Computed values

Q: What does DFT-PBEsol give for AlGa2N3 (Pm)?
A: The enthalpy of formation is -0.87 eV atom⁻¹.

Q: What does DFT-PBEsol give for ZrTiGe2Si2 (C2)?
A: The enthalpy of formation is -0.58 eV atom⁻¹.

Q: What does PBE+rVV10L give for MoSeTe (R3m) (remark: doubtful: it includes the strain energy of another functional's geometry)?
A: The enthalpy of formation is -0.44 eV atom⁻¹.

Q: What does DFT-PBEsol give for BiNbO8Si2 (I-4m2)?
A: The enthalpy of formation is -2.34 eV atom⁻¹.

Q: What does DFT-PBE give for Cd2Hg2Te5Zn (R3m)?
A: The enthalpy of formation is -0.32 eV atom⁻¹.

Task: estimate the DFT (LDA) result for Ca4HfSn3O12 (P-1).
Answer: enthalpy of formation -2.97 eV atom⁻¹

Task: estimate the DFT-PBEsol result for Al2BInP4 (Pm) (remark: doubtful: it includes the strain energy of another functional's geometry).
Answer: enthalpy of formation -0.25 eV atom⁻¹

Q: What does rev-vdW-DF2 give for Cd4Hg2SeSTe4 (C2)?
A: The enthalpy of formation is -0.41 eV atom⁻¹.

Q: What does DFT-PBEsol give for Hf5O16Si2Zr (I-4m2)?
A: The enthalpy of formation is -3.44 eV atom⁻¹.

Q: What does DFT (r2SCAN) give for zinc-blende FeN?
A: The enthalpy of formation is -0.02 eV atom⁻¹.

Q: What does DFT (LDA) give for Ta4MoWC2N4 (Cm) (remark: doubtful: it includes the strain energy of another functional's geometry)?
A: The enthalpy of formation is -1.10 eV atom⁻¹.

Task: estimate the MACE-MPA-0+D3(BJ) (machine-learned potential) result for Sb4S3Te3 (P21/m).
Answer: enthalpy of formation -0.21 eV atom⁻¹

Q: What does PET-OMAD-S (machine-learned potential) give for a sheet of MoSTe (P3m1) (1 layer) (remark: doubtful: it includes the strain energy of another functional's geometry)?
A: The enthalpy of formation is -0.53 eV atom⁻¹.

Q: What does MACE-MPA-0 (machine-learned potential) give for MoGeSi (Cmmm)?
A: The enthalpy of formation is -0.30 eV atom⁻¹.

Task: estimate the SevenNet-0+D3(BJ) (machine-learned potential) result for W3S4Se2 (Cm).
Answer: enthalpy of formation -0.89 eV atom⁻¹

Q: What does DFT (r2SCAN) give for AlB2 (P6/mmm) (remark: doubtful: it includes the strain energy of another functional's geometry)?
A: The enthalpy of formation is -0.04 eV atom⁻¹.
In experiments on it, the formation enthalpy is -67 kJ/mol (hexagonal).

Q: What does TPSS give for In3K (Fm-3m)?
A: The enthalpy of formation is 0.01 eV atom⁻¹.

Q: What does DFT (LDA) give for B2Nb2OS7 (Cm) (remark: doubtful: it includes the strain energy of another functional's geometry)?
A: The enthalpy of formation is -0.93 eV atom⁻¹.

Task: estimate the DFT-PBEsol result for AlN2W (P3m1).
Answer: enthalpy of formation -0.73 eV atom⁻¹

Task: estimate the PBE+D3(BJ) result for AsBi4Sb3Se6Te6 (Pm).
Answer: enthalpy of formation -0.25 eV atom⁻¹

Task: estimate the DFT-PBEsol result for AuCu2Sn (Ama2).
Answer: enthalpy of formation -0.04 eV atom⁻¹

Q: What does DFT (LDA) give for BrCsF (I4/mmm) (remark: doubtful: it includes the strain energy of another functional's geometry)?
A: The enthalpy of formation is -2.09 eV atom⁻¹.

Q: What does DFT (r2SCAN) give for As5Ga4In (I-4) (remark: doubtful: it includes the strain energy of another functional's geometry)?
A: The enthalpy of formation is -0.44 eV atom⁻¹.

Task: estimate the DFT (LDA) result for N8O6Sc3Si6Y (Cm) (remark: doubtful: it includes the strain energy of another functional's geometry).
Answer: enthalpy of formation -2.48 eV atom⁻¹

Q: What does optB86b-vdW give for FeNiSe2 (P-3m1) (remark: doubtful: it includes the strain energy of another functional's geometry)?
A: The enthalpy of formation is -0.16 eV atom⁻¹.

Task: estimate the DFT-PBEsol result for HfN4O4W2Zr (P1).
Answer: enthalpy of formation -1.85 eV atom⁻¹

Q: What does MACE-MPA-0 (machine-learned potential) give for Ga2Zr3 (P4/mbm)?
A: The enthalpy of formation is -0.55 eV atom⁻¹.

Task: estimate the PET-OMat-S (machine-learned potential) result for CoNiSi6Ti (I4mm).
Answer: enthalpy of formation -0.37 eV atom⁻¹

Q: What does revPBE+D3(BJ) give for phenacite-type Ge3N4 (remark: doubtful: it includes the strain energy of another functional's geometry)?
A: The enthalpy of formation is -0.10 eV atom⁻¹.
Measurements on Ge3N4 (phase not stated) find a formation enthalpy of -65.3 kJ/mol (298 K).

Task: estimate the AM05 result for HfO8W3 (P1) (remark: doubtful: it includes the strain energy of another functional's geometry).
Answer: enthalpy of formation -2.06 eV atom⁻¹

Task: estimate the DFT-PBE result for GeO8SiZr2 (I-4).
Answer: enthalpy of formation -2.77 eV atom⁻¹

Q: What does rev-vdW-DF2 give for a nanosheet of MoSSe (P-3m1) (1-layer) (remark: doubtful: it includes the strain energy of another functional's geometry)?
A: The enthalpy of formation is -0.78 eV atom⁻¹.